First-principles data

Calculations on RbNaPbCl₆ in P312 with r2SCAN+rVV10 yield a magnitude of C_Q(Cl) of 37.5 MHz and a highest nuclear quadrupole resonance frequency of chlorine of 18.8 MHz.